Computed values

Cu₅Os (space group Cmmm, #65), using the OsPt₅ cell parameters by r²SCAN => average nearest-neighbor distance 2.675 Å, ⟨dNN⟩ (Cu site, 12-fold coordination) 2.787 Å